Calculated properties

| Compound | System | Method | Remark | C-H bond length in the transition state (breaking bond) [angstrom] | Imaginary frequency of the transition state (magnitude, rigid slab) [cm^-1] | net QTAIM charge on the adsorbate in the transition state [e] | ZPE difference between transition state and initial state [eV] |
|---|---|---|---|---|---|---|---|
| CH$_{3}$CH$_{2}$CH$_{2}$C* → CH$_{3}$CH$_{2}$CHC* + H* on Ir(100) | - | rev-vdW-DF2 | - | 1.51 | 705 | -0.27 | -0.13 |
| reaction Ni(CH2CHCH2)(Cp)* → Ni(CH2CHCH)(Cp)* + H* on Ni-terminated δ-Ni2Si(100) (axes b < a < c) precovered with 13.4 Si per nm² | cell cross-section 1.05 nm^2 | rev-vdW-DF2 | the surface itself rearranges | 1.59 | 1340 | -0.89 | -0.20 |
| elementary step CH$_{3}$NH* → CH$_{2}$NH* + H* on the Si-terminated (210) surface of HfSi (cell with b < c < a) | - | rev-vdW-DF2 | - | 1.74 | 652 | -0.70 | -0.20 |
| the reaction CHCHC* → CHCC* + H* on Si-terminated ZrSi2(021) (axes c < a < b) | - | rev-vdW-DF2 | a much lower path may exist | 1.38 | 783 | -2.41 | -0.18 |
| elementary step Ru(dmbd)(CO)$_{3}$* → Ru(CH$_{3}$C(CH$_{2}$)C(CH$_{2}$)CH$_{2}$)(CO)$_{3}$* + H* on NH-precovered Ru(10-15) (5.9 NH/nm²) | 1.69 nm² cell, dmbd: 2,3-dimethylbutadiene | rev-vdW-DF2 | the barrier may be far too high, as the path may not begin at the reactant's lowest pose; the layer rearranges into a higher form than its reference, and a lower one may exist; the search may have missed a lower arrangement of the layer; further bonds break past the saddle | 1.46 | 708 | -1.35 | -0.17 |
| reaction dmap* → CH3N(CH3)CH2C(CH3)O* + H* on Al/Cu-terminated η2-CuAl(001) (axes b < c < a) | dmap: 1-dimethylamino-2-propoxide | rev-vdW-DF2 | - | 2.02 | 436 | -1.22 | -0.21 |
| CHCHCHCHCCH* → CHCCHCHCHC* + H* on Cu(111) | - | rev-vdW-DF2 | - | 1.80 | 662 | -1.20 | -0.10 |
| CH$_{3}$C(CH$_{3}$)NC(CH$_{3}$)NCH(CH$_{2}$)CH$_{2}$(a) → CH$_{3}$C(CH$_{2}$)NC(CH$_{3}$)NCH(CH$_{2}$)CH$_{2}$(a) + H(a) on the Al-terminated (100) face of NiAl | - | rev-vdW-DF2 | - | 1.45 | 961 | -2.92 | -0.17 |